| compound | space group | functional | formation enthalpy [eV atom⁻¹] |
|---|---|---|---|
| LiTiPd₂ | No. 225 | PET-OMAD-S (machine-learned potential) | -0.5 |
| CaZn₃O₄ | No. 121 | MACE-MPA-0 (machine-learned potential) | -1.9 |